Ni3Sn-type LaAl3 [P63/mmc] was studied in GGA-PBEsol (remark: doubtful), where its DOS within ~0.2 eV of EF equals 0.319 states/eV per atom.

Within LDA, a β-elemental tin(100) slab (5.9 Å film) is found to have a DOS within ~0.2 eV of EF of 0.588 states/eV per atom.

SnMgCTe [R3m] was studied in GGA-PBE, where its DOS within ~0.2 eV of EF equals 0.176 states/eV per atom and its mean Fermi velocity ⟨vF⟩ equals 2.917 10⁵ m/s.

an alpha-elemental tantalum(110) slab (7.0 Å film) was studied in LDA, where its DOS within ~0.2 eV of EF equals 1.290 states/eV per atom.